Computed values

We ran r2SCAN meta-GGA on a Ga atom (bonded to 5 O; 2.54 Å from the defect) at an O vacancy holding two H (charge +2; as one H on metal and a hydroxyl; the missing O was bonded to 1 Ga and 3 Zn; nearest metals Ga at 1.7 Å, Zn at 2.1 Å, Zn at 2.2 Å, Zn at 2.7 Å and Ga at 3.0 Å) in amorphous In-Ga-Zn oxide (In:Ga:Zn = 1:3:2) (remark: such values missed their lab check; a learned potential made the glass; includes a lasting rearrangement of the glass) and found that its quadrupole interaction constant C_Q of the ⁷¹Ga nucleus is 19.0 MHz and its electric-field-gradient (EFG) asymmetry η is 0.89. We ran HSE06 on r²SCAN geometries on a Ga atom (bonded to 4 O; 3.86 Å from the defect) at an O vacancy holding two H (charge +2; as one H on metal and a hydroxyl; the missing O was bonded to 4 Ga; nearest metals Ga at 1.8 Å, Ga at 2.1 Å, Ga at 2.2 Å, Ga at 2.4 Å and Ga at 3.3 Å) in Ga2O3 in the amorphous phase (remark: such values missed their lab check; a learned potential made the glass) and found that its quadrupole interaction constant C_Q of the ⁷¹Ga nucleus is 12.1 MHz. When a Ga atom (bonded to 5 O and 1 H; to 5 O without the defect; 2.10 Å from the defect) at an O vacancy holding one H (charge -1; as H on metal; the missing O was bonded to 1 In, 2 Ga and 1 Zn; nearest metals Zn at 1.5 Å, Ga at 1.8 Å, Ga at 2.1 Å, Zn at 2.6 Å and In at 3.6 Å) in amorphous In-Ga-Zn oxide (In:Ga:Zn = 2:3:1) is calculated with LAK on r²SCAN geometries (remark: such values missed their lab check; a learned potential made the glass; metals trap two of the electrons, and in HSE06 such forms are almost never as stable as charge +1), the quadrupole interaction constant C_Q of the ⁷¹Ga nucleus is 21.2 MHz. When a Ga atom (bonded to 4 O; 3.76 Å from the defect) at an O vacancy holding one H (charge +1; as H on metal; the missing O was bonded to 2 In, 1 Ga and 1 Zn; nearest metals In at 1.8 Å, Zn at 2.2 Å, Ga at 2.2 Å, In at 2.5 Å and Zn at 3.4 Å) in amorphous In-Ga-Zn oxide (In:Ga:Zn = 1:3:6) is calculated with r2SCAN meta-GGA (remark: such values missed their lab check; a learned potential made the glass; includes a lasting rearrangement of the glass), the quadrupole interaction constant C_Q of the ⁷¹Ga nucleus is 18.7 MHz and the electric-field-gradient (EFG) asymmetry η is 0.50. We ran LAK on r²SCAN geometries on a Ga atom (bonded to 4 O; 2.61 Å from the defect) at interstitial H (charge -1; as H on metal; nearest metals Zn at 1.6 Å, Ga at 2.4 Å, Ga at 2.6 Å, Zn at 3.3 Å and Zn at 3.4 Å) in melt-quenched amorphous InGaZnO4 (quench rate 270 K/ps) (remark: such values missed their lab check; a learned potential made the glass; usually not the lowest form at this charge; includes a lasting rearrangement of the glass) and found that its quadrupole interaction constant C_Q of the ⁷¹Ga nucleus is -24.8 MHz. When a Ga atom (bonded to 4 O; 3.65 Å from the defect) at an O vacancy (charge +2; the missing O was bonded to 1 In, 2 Ga and 1 Zn; nearest metals Ga at 2.4 Å, Zn at 2.5 Å, In at 2.5 Å, Ga at 2.8 Å and Ga at 3.6 Å) in a-InGaZnO (In:Ga:Zn = 1:2:1) is calculated with HSE06 on r²SCAN geometries (remark: such values missed their lab check; a learned potential made the glass), the quadrupole interaction constant C_Q of the ⁷¹Ga nucleus is 20.7 MHz. When a Ga atom (bonded to 5 O at 1.87 to 2.00 Å) in amorphous Ga-Zn-O with Ga:Zn = 1:1 (defect-free, melt-quenched sample 2) is calculated with HSE06 on r²SCAN geometries (remark: such values missed their lab check; a learned potential made the glass), the quadrupole interaction constant C_Q of the ⁷¹Ga nucleus is 19.1 MHz. When a Ga atom (with a share of the trapped electrons; neighbours O at 1.92, 2.07 and 2.16 Å; H at 1.70 Å; nearest metal Ga at 2.54 Å; 1.17 Å from the defect) at an O vacancy holding one H (charge -1; as H on metal; the missing O was bonded to 2 Ga and 1 Zn; nearest metals Ga at 1.2 Å, Ga at 1.8 Å, Zn at 2.5 Å, Ga at 3.3 Å and Ga at 3.3 Å) in amorphous Ga-Zn-O with Ga:Zn = 5:1 is calculated with LAK on r²SCAN geometries (remark: such values missed their lab check; a learned potential made the glass; metals trap two of the electrons, and in HSE06 such forms are almost never as stable as charge +1; the sign means little, as η is near 1), the quadrupole interaction constant C_Q of the ⁷¹Ga nucleus is 22.8 MHz and the electric-field-gradient (EFG) asymmetry η is 0.89. We ran HSE06 on r²SCAN geometries on a Ga atom (bonded to 4 O at 1.80 to 1.90 Å) in a-InGaZnO (In:Ga:Zn = 3:1:2) (defect-free, melt-quenched sample 3) (remark: such values missed their lab check; a learned potential made the glass) and found that its quadrupole interaction constant C_Q of the ⁷¹Ga nucleus is -17.0 MHz. When a Ga atom (bonded to 5 O; 3.57 Å from the defect) at interstitial H (charge -1; as a hydroxyl; nearest metals Ga at 2.5 Å, Ga at 2.5 Å, Zn at 2.9 Å, Ga at 3.0 Å and Ga at 3.2 Å) in amorphous Ga-Zn-O with Ga:Zn = 2:1 is calculated with LAK on r²SCAN geometries (remark: such values missed their lab check; a learned potential made the glass; metals trap two of the electrons, and in HSE06 such forms are almost never as stable as charge +1; includes a lasting rearrangement of the glass), the quadrupole interaction constant C_Q of the ⁷¹Ga nucleus is 16.0 MHz. We ran LAK on r²SCAN geometries on a Ga atom (bonded to 5 O; 3.20 Å from the defect) at interstitial H (charge +1; as a hydroxyl; nearest metals In at 2.4 Å, Ga at 2.6 Å, In at 2.7 Å, In at 2.9 Å and Ga at 3.2 Å) in amorphous In-Ga-O with In:Ga = 3:1 (remark: such values missed their lab check; a learned potential made the glass) and found that its quadrupole interaction constant C_Q of the ⁷¹Ga nucleus is 23.4 MHz. When a Ga atom (bonded to 4 O; 3.93 Å from the defect) (the lower in coupling of 2 such) at an O vacancy holding one H (charge +1; as H on metal; the missing O was bonded to 3 In and 1 Ga; nearest metals Ga at 2.1 Å, In at 2.2 Å, In at 2.3 Å, In at 2.6 Å and Zn at 3.6 Å) in amorphous In-Ga-Zn oxide (In:Ga:Zn = 3:2:1) is calculated with r2SCAN meta-GGA (remark: such values missed their lab check; a learned potential made the glass), the quadrupole interaction constant C_Q of the ⁷¹Ga nucleus is 24.0 MHz and the electric-field-gradient (EFG) asymmetry η is 0.26. When a Ga atom (bonded to 4 O; 3.97 Å from the defect) at an O vacancy (charge +2; the missing O was bonded to 1 In, 1 Ga and 1 Zn; nearest metals Ga at 1.9 Å, In at 2.1 Å, Zn at 2.3 Å, Zn at 3.2 Å and Zn at 3.3 Å) in a-InGaZnO (In:Ga:Zn = 1:1:4) is calculated with r2SCAN meta-GGA (remark: such values missed their lab check; a learned potential made the glass; includes a lasting rearrangement of the glass), the quadrupole interaction constant C_Q of the ⁷¹Ga nucleus is -14.4 MHz and the electric-field-gradient (EFG) asymmetry η is 0.80. When a Ga atom (bonded to 4 O at 1.82 to 1.87 Å) (the highest in coupling of 3 such) in amorphous In-Ga-O with In:Ga = 1:1 (defect-free, melt-quenched sample 4) is calculated with r2SCAN meta-GGA (remark: such values missed their lab check; a learned potential made the glass), the quadrupole interaction constant C_Q of the ⁷¹Ga nucleus is 18.4 MHz and the electric-field-gradient (EFG) asymmetry η is 0.47. When a Ga atom (bonded to 5 O; 3.73 Å from the defect) at interstitial H (charge -1; as H on metal; nearest metals Zn at 1.6 Å, In at 2.0 Å, In at 2.4 Å, Zn at 2.8 Å and Ga at 3.7 Å) in amorphous In-Ga-Zn oxide (In:Ga:Zn = 2:1:1) is calculated with LAK on r²SCAN geometries (remark: such values missed their lab check; a learned potential made the glass; usually not the lowest form at this charge; includes a lasting rearrangement of the glass), the quadrupole interaction constant C_Q of the ⁷¹Ga nucleus is 11.0 MHz. We ran LAK on r²SCAN geometries on a Ga atom (bonded to 4 O; 3.62 Å from the defect) at an O vacancy holding one H (charge +1; as H on metal; the missing O was bonded to 2 In, 1 Ga and 1 Zn; nearest metals Ga at 2.0 Å, In at 2.3 Å, In at 2.5 Å, Zn at 2.5 Å and In at 3.4 Å) in amorphous In-Ga-Zn oxide (In:Ga:Zn = 5:1:3) (remark: such values missed their lab check; a learned potential made the glass) and found that its quadrupole interaction constant C_Q of the ⁷¹Ga nucleus is 13.0 MHz. We ran LAK on r²SCAN geometries on a Ga atom (bonded to 4 O; 3.20 Å from the defect) at an O vacancy (charge 0; the missing O was bonded to 4 Ga; nearest metals Ga at 1.8 Å, Ga at 2.1 Å, Ga at 2.3 Å, Ga at 2.3 Å and Ga at 3.2 Å) in amorphous In-Ga-O with In:Ga = 1:2 (remark: such values missed their lab check; a learned potential made the glass) and found that its quadrupole interaction constant C_Q of the ⁷¹Ga nucleus is -24.1 MHz. When a Ga atom (with a share of the trapped electrons; neighbours O at 1.89, 1.90 and 1.93 Å; nearest metal In at 2.61 Å; 1.55 Å from the defect) at an O vacancy (charge 0; the missing O was bonded to 1 In and 2 Ga; nearest metals In at 1.1 Å, Ga at 1.5 Å, Ga at 3.2 Å, Ga at 3.3 Å and Ga at 3.4 Å) in a-InGaZnO (In:Ga:Zn = 1:4:1) is calculated with r2SCAN meta-GGA (remark: such values missed their lab check; a learned potential made the glass; includes a lasting rearrangement of the glass), the quadrupole interaction constant C_Q of the ⁷¹Ga nucleus is -11.8 MHz and the electric-field-gradient (EFG) asymmetry η is 0.28. We ran LAK on r²SCAN geometries on a Ga atom (bonded to 4 O; 3.17 Å from the defect) at an O vacancy holding one H (charge +1; as H on metal; the missing O was bonded to 2 Ga and 1 Zn; nearest metals Ga at 1.8 Å, Ga at 2.1 Å, Ga at 3.2 Å, Zn at 3.4 Å and Zn at 3.4 Å) in amorphous In-Ga-Zn oxide (In:Ga:Zn = 1:1:2) (remark: such values missed their lab check; a learned potential made the glass; includes a lasting rearrangement of the glass) and found that its quadrupole interaction constant C_Q of the ⁷¹Ga nucleus is 13.8 MHz. When a Ga atom (bonded to 5 O; to 4 O without the defect; 3.63 Å from the defect) at an O vacancy holding one H (charge -1; as H on metal; the missing O was bonded to 2 In and 1 Ga; nearest metals Ga at 1.9 Å, In at 2.2 Å, In at 2.5 Å, In at 3.5 Å and In at 3.7 Å) in a-InGaZnO (In:Ga:Zn = 3:1:1) is calculated with LAK on r²SCAN geometries (remark: such values missed their lab check; a learned potential made the glass; it may ionize in a larger cell; metals trap two of the electrons, and in HSE06 such forms are almost never as stable as charge +1), the quadrupole interaction constant C_Q of the ⁷¹Ga nucleus is -10.5 MHz. When a Ga atom (bonded to 4 O at 1.83 to 1.88 Å) (the higher in coupling of 2 such) in a-InGaZnO (In:Ga:Zn = 2:2:1) (defect-free, melt-quenched sample 1) is calculated with r²SCAN with semicore states (remark: such values missed their lab check; a learned potential made the glass), the quadrupole interaction constant C_Q of the ⁷¹Ga nucleus is -13.1 MHz. We ran HSE06 on r²SCAN geometries on a Ga atom (bonded to 4 O; 3.35 Å from the defect) at an O vacancy holding two H (charge 0; as two H on metals; the missing O was bonded to 1 In and 3 Ga; nearest metals Ga at 2.1 Å, Ga at 2.1 Å, In at 2.3 Å, Ga at 2.8 Å and In at 3.5 Å) in amorphous In-Ga oxide (In:Ga = 1:5) (remark: such values missed their lab check; a learned potential made the glass) and found that its quadrupole interaction constant C_Q of the ⁷¹Ga nucleus is 21.9 MHz. We ran HSE06 on r²SCAN geometries on a Ga atom (bonded to 5 O; 2.51 Å from the defect) at interstitial H (charge +1; as a hydroxyl; nearest metals Ga at 2.5 Å, Ga at 2.6 Å, Ga at 2.6 Å, In at 2.8 Å and In at 2.9 Å) in amorphous In-Ga-O with In:Ga = 2:1 (remark: such values missed their lab check; a learned potential made the glass) and found that its quadrupole interaction constant C_Q of the ⁷¹Ga nucleus is -24.3 MHz.